Simulation summary

At the PBE0-D3(BJ)//ωB97X-D3(BJ) level, the gas-phase reaction MoO2(acac)2 + cyclo[NHSiH2NHSiH2] → MoO(cyclo[NSiH2NHSiH2])(acac)2(OH) (second reactant: a molecular model of a silazane ring of two Si; surface modeled: silicon nitride; acac: acetylacetonate) (remark: not checked against measurements; a structure keeps a stray imaginary mode) shows an activation enthalpy ΔH‡ at 298 K for the singlet pathway from isolated reactants of 116.8 kJ/mol.